Q: What does vdW-DF2 give for AuRu2Ti3 (P4/mmm) (remark: doubtful: it includes the strain energy of another functional's geometry)?
A: The enthalpy of formation is -0.5 eV per atom.

Task: estimate the HSE06 result for Nb substituting for Hf in AlB2-type HfB2 (P6/mmm) (1 in 8).
Answer: substitutional energy 0.8 eV

Q: What does PBEsol give for AgKF2 (Pmma)?
A: The V/N is 16 Å³/atom.

Q: What does r2SCAN give for ordered LaFeSi1.25Ge0.75 (Cm)?
A: The mass density is 6.444 g/cm3, the nearest-neighbor distance averaged over all atoms is 2.494 Å, the unit-cell parameter a is 8.816 Å, the unit cell dimension b is 8.312 Å, the lattice parameter c is 8.342 Å and the β (conventional cell) is 106.5 deg.